Simulation summary

We ran DFT-HSE06 on V(O) in m-ZrO2 (charge +1, spin 1/2, on the O site with 3 Zr at a mean 2.09 Å, about C1 symmetry, nucleus: O with 4 Zr at 2.12 to 2.36 Å, 4.43 Å from the atom with the most spin) and found that its Np↑ − Np↓ in the atom's PAW sphere is 0.011 electrons.

We ran DFT-r2SCAN on an In atom (bonded to 5 O; 2.81 Å from the defect) at interstitial H (charge -1; as a hydroxyl; nearest metals Ga at 2.4 Å, In at 2.8 Å, In at 2.8 Å, Ga at 2.9 Å and Zn at 2.9 Å) in amorphous InGaZnO4 of low density (5.53 g/cm³) (remark: not checked against measurements; a learned potential made the glass; it may ionize in a larger cell; metals trap two of the electrons, and in HSE06 such forms are almost never as stable as charge +1; includes a lasting rearrangement of the glass; without the cell's charged background, about 0.2 eV higher per unit of positive charge; with the core hole its sign may differ) and found that its initial-state contribution to the In 1s binding energy shift from the average over In atoms in the defect-free film is 0.14 eV and its initial-state In 1s core-level shift (CLS) from the same atom's binding energy in the pristine structure is 0.17 eV.

When OH⁻-mediated Si–O bond scission in the SiO2 model cluster Si(OSiH3)2(OCH3)-OSiH3 in water (microsolvated by 3 extra waters, 1 mol/L etchant, associative route) is calculated with ωB97M-V/SMD//B3LYP-D4 (remark: this method missed its lab check; the change with temperature is unreliable), the Δ‡G at 80 °C (greatest increase from the reactants or any preceding local minimum) is 64.6 kJ/mol and the lg(k/s⁻¹) per bond from Eyring theory at 80 °C and c(etchant) = 1 mol/L is 3.3.

We ran r²SCAN on r²SCAN+rVV10 geometries on the reaction Al-O + HF → Al-F + H-O of one molecule with one Al-O bond in non-crystalline Al2SiO5 (3-bond average, typical sites) (remark: the same calculation in r2SCAN+rVV10 missed its lab check on reaction energies; a learned potential made the glass; the search is unsure in glasses with a metal; many such bonds gave no path; at some sites the attacked bond doesn't fully break) and found that its E(product) − E(empty glass) − E(free molecule) is -0.01 eV.

We ran HSE06 on r²SCAN geometries on an O vacancy (charge +1; the missing O was bonded to 1 In and 2 Ga; nearest metals In at 1.9 Å, Ga at 1.9 Å, Ga at 2.3 Å, Ga at 3.1 Å and Ga at 3.7 Å) in amorphous InGaO_x (In/Ga = 1/2) (remark: not checked against measurements; a learned potential made the glass; this form is never the stable one in HSE06) and found that its square root of the second central moment of the full EPR spectrum due to In, Ga and H hyperfine interactions is 246.0 mT, its residual In, Ga and H hyperfine-induced ESR width without the dominant nucleus (SD of the full spectrum about its centre) is 37.2 mT and its spin participation ratio (as a fraction of a cell of about 180 atoms) is 0.045.

When the reaction MoCl5 → MoCl4* + Cl* at a full inhibitor layer of butylphosphonic acid (bound by BuPO3H2 → PC4H10O3* + ½ H2; 5.4 per nm²), less one molecule per cell, on bare Cu(111) (1.48 nm² cell, gas at 10 Pa) is calculated with transition-state theory on rev-vdW-DF2//r²SCAN+rVV10 (remark: not checked against measurements; each molecule is taken to wait as the bound ion; from a constrained structure, not a true saddle; the adsorbed precursor is ionized, so this holds only at about one per cell; the inhibitors move aside, over an unknown barrier; the product can fall back, so it assumes a further step that takes 1 s; the reference layer relaxed to a lower form; the top may be a constrained point on the way into the layer; with estimated vibrations), the log10(r_net / s⁻¹) per site at 250 °C, competing reactions neglected is -8.3, the log10(r_net / s⁻¹) per site at 400 °C, competing reactions neglected is -9.4 and the log10(r_net / s⁻¹) per site at 550 °C, competing reactions neglected is -10.2.

We ran PBE0-D3(BJ)/SMD//B3LYP-D4 on the aqueous cleavage of the Si-O bond of Si(CH3)(OH)2-OSiH3 (a cluster model of a low-k organosilicate) by water (helped by H2PO4⁻) (3 further explicit waters, etchant at 1 mol/L, associative path) (remark: this method missed its lab check) and found that its free energy of the pre-reaction complex with respect to the isolated reactants at 25 °C is 7.5 kJ/mol, its ΔG of the adduct intermediate with respect to the separate reactants at 25 °C is 78.4 kJ/mol and its free energy of the product complex with respect to the isolated reactants at 25 °C is 16.6 kJ/mol.

We ran transition-state theory on HSE06-D3(BJ)//r²SCAN+rVV10 with a ωB97M-V cluster correction on the reaction Si2H6(g) → SiH3* + SiH3* (dissociative adsorption; SiH3 goes to the Si atom and SiH3 to the Ga atom) at the two atoms of one dimer (bare Si and bare Ga) on H-terminated Si(001)-(2×1) except at the reaction site (in-plane supercell area 2.36 nm²) (remark: r2SCAN+rVV10 missed its lab check on barriers) and found that its lg(k/s⁻¹), adsorbed state → TS, at 800 °C is 9.4 and its lg(k/s⁻¹), adsorbed state → TS, at 1000 °C is 9.9.

We ran r²SCAN+rVV10//rev-vdW-DF2 on the reaction Ru(C6H6)(chd)* + O* → Ru(cyclo[CCHCHCHCHCH])(chd)* + OH* on Ru(10-15) (chd: 1,3-cyclohexadiene) (remark: the same calculation in rev-vdW-DF2 missed its lab check) and found that its reaction barrier referenced to the separately adsorbed reactants is 1.36 eV.

We ran PBE0-D3(BJ) on the gas-phase reaction RuBr3 → RuBr2 + Br and found that its Ru-L bond length in the reactant (L = leaving ligand, bound through Br) is 2.340 angstrom, its total Wiberg-Mayer bond order to the leaving ligand is 0.89, its compliance-based force constant of the bond that breaks is 218 N/m, its Bader fragment charge of the leaving ligand before dissociation is -0.36 e and its vertical bond dissociation energy, electronic energy only is 281 kJ/mol.

We ran B2GP-PLYP-D3(BJ)//ωB97X-D3(BJ) on the MoO2H + Cl⁺ + 2e⁻ channel in the electron ionization of gas-phase MoO2HCl (remark: not checked against measurements) and found that its thermodynamic threshold energy at 0 K is 17.48 eV.

We ran r²SCAN + a Boltzmann size-effect model on A15 Mo3Si (space group Pm-3n, #223) (J ⟂ [10-1] within the (111) surface plane, single crystal, Fuchs-Sondheimer-type diffuse surfaces with p = 0) (remark: not checked against measurements; its bulk resistivity comes from a calculation that missed its lab check) and found that its resistivity at 295 K for a film thickness of 5 nm is 21.3 micro-ohm cm, its resistivity at 295 K for a film thickness of 10 nm is 17.2 micro-ohm cm and its resistivity at 295 K for a film thickness of 20 nm is 15.0 micro-ohm cm.

When an H atom (of a hydroxyl; nearest O at 0.995 and 1.74 Å; its O has In at 2.20 Å (which has 6 O), In at 2.23 Å (6 O), In at 2.29 Å (6 O)) at interstitial H (charge +1; as a hydroxyl; nearest metals In at 2.6 Å, In at 2.7 Å, In at 2.7 Å, In at 2.8 Å and In at 3.0 Å) in amorphous InZnO_x (In/Zn = 5/1) is calculated with HSE06 on r²SCAN geometries (remark: such values missed their lab check, which had only other elements; a learned potential made the glass), the electric quadrupole coupling constant C_Q of the ²H nucleus is 0.206 MHz and the asymmetry ηQ of the quadrupole coupling tensor is 0.04.

When a freestanding (001)-oriented brookite (Pbca) TiO2 film 6 cation layers thick (planes indexed using lattice constants 9.2, 5.4, 5.1 Å, after adsorption of 3 H2O on each face of the 50 Å² cell) is calculated with r²SCAN+rVV10 (remark: not checked against measurements), the (d_1,2 − d_bulk)/d_bulk for cation planes numbered from the surface (mean over both sides of the slab) is 0.0 %, the (d_2,3 − d_bulk)/d_bulk for cation planes numbered from the surface (mean over both sides of the slab) is 0.1 % and the (d_3,4 − d_bulk)/d_bulk for cation planes numbered from the surface (mean over both sides of the slab) is -0.3 %.

When a Zn atom (bonded to 5 O; 2.74 Å from the defect) at an O vacancy (charge 0; the missing O was bonded to 2 In and 1 Ga; nearest metals Ga at 1.6 Å, In at 1.9 Å, In at 2.6 Å, Zn at 2.7 Å and Zn at 2.9 Å) in amorphous In-Ga-Zn oxide (In:Ga:Zn = 2:1:1) is calculated with HSE06 on r²SCAN geometries (remark: such values missed their lab check; a learned potential made the glass), the zinc-67 quadrupolar coupling C_Q is 9.1 MHz.

We ran transition-state theory on PBE0-D3(BJ) on the gas-phase reaction SbH2(NCO) → SbH + HNCO (remark: not checked against measurements; the products need a change of spin) and found that its log10(k∞/s⁻¹) at 200 °C is -8.0, its log10(k∞/s⁻¹) at 300 °C is -4.2 and its log10(k∞/s⁻¹) at 400 °C is -1.5.